gas-phase formation of GaClF₂ and SiF(CH₃)₃ from GaF₃ and SiCl(CH₃)₃ via ligand exchange / ωB97X-D3(BJ) / Ga-Cl distance (new bond in the first product): 2.09 Å / Ga-Cl Mayer bond order (new bond in the first product): 1.22 / Hirshfeld charge on the Ga in the first product: 0.72 e / Si-F distance (new bond in the second product): 1.62 Å / Si-F Mayer bond order (new bond in the second product): 1.07 / Hirshfeld charge on the Si in the second product: 0.45 e
gaseous Re(C5HMe4)O3 (C5HMe4 has SMILES Cc1c(C)c(C)[cH-]c1C), from the crystal with space group P21/c / rev-vdW-DF2 / dipole moment: 6.33 D / lowest harmonic wavenumber: 28 cm-1 / mean Re-O bond length: 1.747 Å / mean Re-C bond length: 2.426 Å
zinc-blende GaP [F-43m], Cu on Ga's site, charge 0, spin 1, about C3v symmetry, nucleus: Cu with 4 P at 2.27 to 2.32 Å, part of the defect and with the most spin / HSE (remark: transition-metal guests' couplings missed their lab check; sensitive to the k-mesh; rough, as it's sensitive to the k-mesh; the orbital term is left out, and may be large) / axial ⁶³Cu hyperfine coupling b (A∥ = a + 2b): -31.5 MHz
low quartz (SiO₂), oxygen divacancy (Vac(O)–Vac(O)), net spin 1 μB at charge +1 and 0 μB at charge 0, in a metastable form at charge 0 / r²SCAN (remark: one charge is never the lowest (negative U); such barriers missed their lab check, and real ones can be far lower) / classical capture barrier from the configuration-coordinate curves (electron capture at charge +1): 0.26 eV / Marcus capture barrier (electron capture at charge +1): 0.19 eV / classical capture barrier from the configuration-coordinate curves (hole capture at charge 0): 2.47 eV / Marcus capture barrier (hole capture at charge 0): 1.90 eV
amorphous Ga-Zn mixed oxide with a molar Ga-to-Zn ratio of 1:2, O atom (bonded to 2 Ga and 1 Zn; to 2 Ga and 2 Zn without the defect; 2.67 Å from the defect) at interstitial H (charge +1; as a hydroxyl; nearest metals Zn at 2.3 Å, Zn at 2.4 Å, Ga at 2.5 Å, Zn at 2.5 Å and Zn at 2.5 Å) / r²SCAN (remark: not checked against measurements; a learned potential made the glass; without the cell's charged background, about 0.2 eV higher per unit of positive charge; with the core hole its sign may differ) / initial-state O 1s binding-energy shift (relative to its element's mean in the defect-free film): 0.40 eV / initial-state O 1s binding-energy shift (relative to the same atom without the defect): -0.02 eV
the gas-phase oxidative addition Pt(CH2CHCH2)2 + HBr → PtH(CH2CHCH2)2Br / transition-state theory with Eckart tunneling on ωB97M-V//ωB97X-D3(BJ) (remark: this method missed its lab check on rates; may be far slower at low pressure) / log10 of the reaction probability per collision (100 °C, high-pressure limit): -11.8 / log10 of the reaction probability per collision (200 °C, high-pressure limit): -10.1 / log10 of the reaction probability per collision (300 °C, high-pressure limit): -8.9 / log10 of the reaction probability per collision (400 °C, high-pressure limit): -8.1
4H-SiC, carbon–arsenic defect pair (Cᵢ–As(Si)), 4H polytype, charge -1, C1 symmetry, local vibrational mode: the highest of 2, mainly a stretch of C-C / HSE06 at r²SCAN's lattice / harmonic wavenumber: 1372 cm-1
reaction Ru(dmpd)2* → Ru(CH3C(CH)CHC(CH2)CH3)(dmpd)* + H* on Ru(0001), dmpd: 2,4-dimethylpentadienyl / harmonic transition-state theory on RPBE//rev-vdW-DF2 (remark: the reactant is unbound in this method, so this means little) / log10 of the forward rate constant in s⁻¹ (200 °C): 10.8 / log10 of the forward rate constant in s⁻¹ (300 °C): 11.2 / log10 of the forward rate constant in s⁻¹ (400 °C): 11.6